Calculated properties

1. H$_2$ adsorbed on Ni/Si-terminated NiSi(111) precovered with 1.9 (EtCp) per nm², 1.54 nm² of surface per periodic cell: optB88-vdW//rev-vdW-DF2 (remark: the same calculation in rev-vdW-DF2 missed its lab check on clean surfaces; the clean surface's cell may differ in width) change in adsorption energy from the clean surface (positive if weaker) -0.03 eV
2. zinc-blende InP (F-43m), interstitial P, net spin 0 μB at charge +1 and 1 μB at charge 0: HISS mass-weighted displacement ΔQ between the charge states (+1/0) 15.18 amu^½ Å, largest displacement of an atom between the charge states (+1/0) 1.22 Å
3. reaction 86/5 CuAl(s) + [Cu(Me-amd)]2(g) → 32/15 Cu9Al4(s) + 7/6 Al4C3(s) + 4 AlN(s) + 9/2 CH4(g), Me-amd: N,N'-dimethylacetamidinate: optB88-vdW//rev-vdW-DF2 (remark: this method missed its lab check, putting depositions too far uphill) electronic reaction energy -17.01 eV, reaction free energy with each gas at 1 bar (200 °C) -19.07 eV, reaction free energy with each gas at 1 bar (300 °C) -19.39 eV, reaction free energy with each gas at 1 bar (400 °C) -19.72 eV
4. commensurately grown Si$_{0.5}$Ge$_{0.5}$ on the (001) surface of silicon, Si atom (bonded to 2 Si at 2.36 to 2.37 Å and 1 Ge at 2.56 Å; 2.0 Å from the defect's centre; 0.8 Å into the Si from the interface) at a Ge vacancy (charge 0; 0.7 Å into the Si0.5Ge0.5 from the interface) in a stack: PBEsol ΔSCF on HSE06 geometries (remark: atoms' shifts narrowly missed their lab check; one small model of the interface; includes a wider rearrangement of the stack; atoms move off their sites; the frozen core made Si's shifts 12% too large in test molecules; includes this model's interface dipole) core-level Si 2p binding-energy shift (relative to the mean line inside the Si0.5Ge0.5 without the defect) -0.07 eV, initial-state part of the Si 2p shift (relative to the mean line inside the Si0.5Ge0.5 without the defect) 0.37 eV, final-state (screening) part of the Si 2p shift (relative to the mean line inside the Si0.5Ge0.5 without the defect) -0.44 eV
5. O vacancy in the near-interface region of amorphous HfO$_2$ on a single WSe$_2$ layer, 4.6 Å from interface 1 in a-HfO$_2$, coordinated by 4 Hf: r²SCAN+rVV10 (remark: one site in one model; one charge is only metastable; a lower structure may be missing; the same calculation in HSE06 missed its lab check) transition level above valence band of monolayer WSe2 (+2/+1) 1.68 eV, transition level above valence band of monolayer WSe2 (+2/0) 1.50 eV
6. transition state of the gas-phase oxidative addition Ru(chd)(CO)2 + PH3 → RuH(PH2)(chd)(CO)2, singlet path, step 2 of 2; chd: 1,3-cyclohexadiene: ωB97X-D3(BJ) magnitude of the imaginary frequency 281 cm-1, total Hirshfeld charge on the first reactant's atoms 0.18 e
7. planar-constrained hexagonal h-GaN with 25% of the cations replaced by Be and 25% by Hf, zero external stress, random alloy modelled by one Ga$_{24}$Be$_{12}$Hf$_{12}$N$_{48}$ SQS: r²SCAN+rVV10 effective coordination number of Ga 3.6, mean bond length of Ga 1.951 Å, effective coordination number of Be 3.0, mean bond length of Be 1.735 Å, effective coordination number of Hf 4.4, mean bond length of Hf 2.079 Å
8. gas-phase protolysis SiH(N(CH3)2)3 + HCl → SiHCl(N(CH3)2)2 + HN(CH3)2: transition-state theory with Eckart tunneling on PBE0-D3(BJ)//ωB97X-D3(BJ) (remark: the same calculation in ωB97M-V missed its lab check on rates; overstated, as the saddle lies below the reactants) log10 of the rate constant in cm³ molecule⁻¹ s⁻¹ (100 °C, high-pressure limit) -14.8, log10 of the rate constant in cm³ molecule⁻¹ s⁻¹ (200 °C, high-pressure limit) -14.6, log10 of the rate constant in cm³ molecule⁻¹ s⁻¹ (300 °C, high-pressure limit) -14.5, log10 of the rate constant in cm³ molecule⁻¹ s⁻¹ (400 °C, high-pressure limit) -14.4
9. InAs (indium arsenide) (#216), (100) cleavage, cleaved between atomic layers 1.53 Å apart, one surface In-terminated and the other As-terminated: DFT-r2SCAN (remark: may depend on the slab's thickness) rigid separation energy (rigidly separated, far apart) 2.995 J/m²
10. O vacancy near the interface of SiO2 on Si3N4 (model 2), 2.2 Å from interface 1 in a-SiO$_2$, coordinated by 2 Si: DFT-HSE06 (remark: one site in one model; this method missed its lab check) effective correlation energy U (charge +1) -0.48 eV, effective correlation energy U (charge 0) 4.21 eV
11. pristine (001) facet of m-HfO$_2$, surface Hf atom (bonded to 6 O and H; 1.2 Å below the adsorbate-free surface's top heavy atom) beside intact adsorbed SiH4, surface coverage 0.95 nm⁻²: r²SCAN ΔSCF on r²SCAN+rVV10 geometries (remark: its lab check passed, but had no case like this; the surface is metastable, as it has a lower form; its calibration, in a metal, may not carry over; at best metastable, as a reacted form is lower; a bond of the surface opens; less sure for a transition metal in a compound) core-level Hf 4f7/2 binding energy (from the vacuum level of the adsorbate-free surface, calibrated to one measured line) 22.19 eV
12. W(110), with half a layer of O in threefold hollows (2×1), O atom (in OH; bonded to H, and to 3 W of the surface) of the adsorbed product of the step H2O → OH* + H* (H2O dissociates at a bond to H), coverage 0.88 per nm²: r²SCAN+rVV10 (remark: the product may have lower forms) bond length O-H 0.97 Å, shortest bond length O-W (to the surface) 2.09 Å, longest bond length O-W (to the surface) 2.27 Å, height above the adsorbate-free surface's top heavy atom 0.3 Å
13. Cl-covered Pd(100) at a coverage of 9.9 Cl atoms/nm², starting from the clean surface, reaction HCl(g) → Cl(surface) + 1/2 H2(g), simulation cell with a 1.21 nm² cross-section parallel to the surface: rev-vdW-DF2//r²SCAN+rVV10 (remark: r2SCAN+rVV10 missed its lab check; its electronic state is in doubt; r2SCAN+rVV10's magnetism here may be an artefact) mean reaction energy (from zero up to this coverage) -0.53 eV
14. In-Ga-O in the amorphous phase (In:Ga at. ratio 2:1), O atom (bonded to 3 In and 1 Ga at 1.93 to 2.28 Å), no defects, quench #7: HSE06 on r²SCAN geometries (remark: such values missed their lab check; a learned potential made the glass) quadrupole coupling C_Q of ¹⁷O 3.27 MHz
15. cubic Y$_2$O$_3$ (#206), N$_{\mathrm{O}}$, spin magnetic moments of 0 and 1 μB in charge states +1 and 0, respectively: DFT-r2SCAN (remark: one charge is never the lowest (negative U); the spin is unsure; this method missed its lab check) transition level above valence band (+1/0) 0.57 eV, transition level below conduction band (+1/0) 4.11 eV
16. monoclinic ZrO$_2$ (#14), Cl$_{\mathrm{O}}$–Sr$_{\mathrm{Zr}}$ pair, charge state -1, at the O site coordinated by 3 Zr at 2.05–2.16 Å: DFT-r2SCAN (remark: such values missed their lab check) initial-state O 1s binding-energy shift from the perfect crystal (mean over 2 atoms 3.5 Å from the defect's centre, the highest in value of 3 sorts there) -0.22 eV, initial-state O 1s binding-energy shift from the perfect crystal (one atom 3.9 Å from the defect's centre, the lower in value of 2 sorts there) -0.29 eV, initial-state O 1s binding-energy shift from the perfect crystal (one atom 3.9 Å from the defect's centre, the higher in value of 2 sorts there) -0.09 eV, initial-state O 1s binding-energy shift from the perfect crystal (one atom 5.3 Å from the defect's centre) -0.34 eV
17. ferroelectric orthorhombic (Pca2_1) Hf$_{0.5}$Zr$_{0.5}$O$_2$(001) sandwiched between RuAl(110) electrodes under short-circuit conditions, 8 cation planes thick, ordered alloy, CsCl-type RuAl strained to fit the film, abrupt single-domain model, polarization counted from cubic fluorite, with 1/2 O removed and 1/2 F added for each outermost cation at its top interface, polarized toward the top interface, planes counted from the interface that the polarization points away from: r²SCAN+rVV10 (remark: not checked against measurements) mean cation Bader charge in cation plane 1 2.50 e, mean cation Bader charge in cation plane 2 2.67 e, mean cation Bader charge in cation plane 3 2.67 e, mean cation Bader charge in cation plane 4 2.67 e, mean cation Bader charge in cation plane 5 2.67 e, mean cation Bader charge in cation plane 6 2.67 e
18. (111)-oriented TiN with one NH on every N site of the next growth layer, F atom (bonded to Ti of the surface; one of 2 alike) of reacted XeF2 (split into Xe (with no bond to the surface) and 2 × F (on Ti)), surface coverage 1.08 nm⁻²: r²SCAN ΔSCF on r²SCAN+rVV10 geometries (remark: not checked against measurements; an idealized termination; other products may be lower) core-level F 1s binding-energy shift (relative to F bonded to Xe in gaseous XeF2, after adding the adsorbate-free surface's work function) -4.98 eV, initial-state part of the F 1s shift (relative to F bonded to Xe in gaseous XeF2, after adding the adsorbate-free surface's work function) -3.08 eV, final-state (screening) part of the F 1s shift (relative to F bonded to Xe in gaseous XeF2, after adding the adsorbate-free surface's work function) -1.90 eV
19. beta-Ga$_2$O$_3$, Ge$_{\mathrm{Ga}}$–Zn$_{\mathrm{Ga}}$ pair, charge +1, spin 1/2, on the Ga site with 4 O at a mean 1.84 Å and the Ga site with 4 O at a mean 1.84 Å, about C1 symmetry, nucleus: Ga with 4 O at 1.81 to 1.91 Å, 1.91 Å from the atom with the most spin: DD-PBE0 on HSE06 geometries quadrupole coupling eQVzz/h of ⁶⁹Ga 30.4 MHz, net spin on the atom (in its Voronoi cell) -0.006 electrons
20. elementary step CH$_2$CCHC* → CHCCHC* + H* at the Al/Ru-terminated (110) surface of RuAl: optB88-vdW//rev-vdW-DF2 (remark: not checked against measurements) reaction energy (each species adsorbed separately) -0.25 eV
21. Al(N(CH3)2)2(hfac) adsorbed on Al/Cu-terminated η2-CuAl(001) (axes b < c < a), hfac: hexafluoroacetylacetonate: detailed balance with unit sticking on rev-vdW-DF2 (remark: this method missed its lab check on binding energies) log10 of the desorption rate constant in s⁻¹ (200 °C) -18.3, log10 of the desorption rate constant in s⁻¹ (300 °C) -11.3, log10 of the desorption rate constant in s⁻¹ (400 °C) -6.5
22. Si dangling bond back-bonded to three O atoms near the interface of SiO$_2$ on Si$_{0.75}$Ge$_{0.25}$(110) strained to Si, 4.3 Å into the amorphous SiO2 from interface 2, total charge 0, reaction: Si• + HCl → Si-Cl + H: DFT-HSE06 (remark: one path at one site in one model; an end point may not be fully relaxed; not checked against measurements) reaction energy (final less initial state) -0.87 eV
23. first intermediate in the aqueous cleavage of the Ge-Ge bond of Ge(OH)2-Ge on an edge of a ten-atom cage cut from germanium and capped with H, as on a (100) face (a cluster model of germanium) by HF2⁻, 3 further explicit waters, etchant at 1 mol/L, associative path; at this point: adduct: B3LYP-D4/C-PCM Ge-Ge distance (bond to the leaving group) 2.447 Å, Ge-F distance (new bond) 1.917 Å, angle between the new bond and the bond to the leaving group 96 degrees
24. ZrSiO4 (I41/amd), Al on Si's site next to a vacancy of O, charge 0, spin 1/2, about Cs symmetry, nucleus: O with 1 Al at 1.71 Å and 2 Zr at 2.12 to 2.14 Å, 1.71 Å from the atom with the most spin: r²SCAN on HSE06 geometries net spin on the atom (in its Voronoi cell) 0.055 electrons